compound, system, functional, remark, ⁶⁷Zn NMR quadrupolar coupling parameter C_Q [MHz]
InGaZnO4 (amorphous), "Zn atom (bonded to 4 O at 1.93 to 2.06 Å), quenched sample no. 8, free of defects", LAK on r2SCAN geometries, "such values missed their lab check; a learned potential made the glass; the sign means little, as η is near 1", 26.5
amorphous In-Zn oxide (In:Zn = 1:2), "Zn atom (bonded to 4 O; 3.87 Å from the defect) at interstitial H (charge -1; as a hydroxyl; nearest metals Zn at 2.4 Å, In at 2.4 Å, In at 2.8 Å, Zn at 3.0 Å and In at 3.0 Å)", HSE06 on r2SCAN geometries, "such values missed their lab check; a learned potential made the glass; it may ionize in a larger cell; metals trap two of the electrons, and in HSE06 such forms are almost never as stable as charge +1", 14.3